orthorhombic gallium aluminum arsenide GaAl₅As₆ (No. 25) was studied in DFT-PBEsol, where its lowest optical phonon at the zone centre (negative if imaginary) equals 60.96 cm⁻¹, its mean electronic relative permittivity equals 10.19 and its long-wavelength refractive index (mean over directions) equals 3.192.
trigonal zirconium tin selenide ZrSn₃Se₈ (No. 164) was studied in SCAN+rVV10, where its volume equals 26.4 Å³/atom.
Within DFT-HSE06, hexagonal Ti₄C₂PSe (No. 187) (remark: without LO-TO splitting) is found to have a highest zone-center phonon frequency of 594 cm-1.
monoclinic TlAsH₄ (No. 5) was studied in DFT-HSE06, where its theoretical smallest direct gap equals 2.370 eV.